Computed values

Compound & Space group & Functional & Result \\
\hline
Ag9Al5Ga & R3 & DFT (r2SCAN) & formation energy 0.0 eV atom⁻¹ \\
Sr2SOCl2 & C2 & HSE12s & calculated band gap E$_g$ 3.7 eV \\